r²SCAN gives AgBHf [Cmcm, No. 63] an occupation n_5d per Hf atom of 3.1, a centroid of the occupied Hf 5d PDOS (E_F = 0) of -2.91 eV, an occupation n_4d per Ag atom of 9.7, a centroid of the occupied Ag 4d PDOS (E_F = 0) of -5.46 eV, an occupation n_2p per B atom of 2.6 and a centroid of the occupied B 2p PDOS (E_F = 0) of -4.08 eV.
r²SCAN predicts that HfInPt [P-62c, No. 190] has an occupation n_5p per In atom of 2.4 and a centroid of the occupied In 5p PDOS (E_F = 0) of -3.38 eV.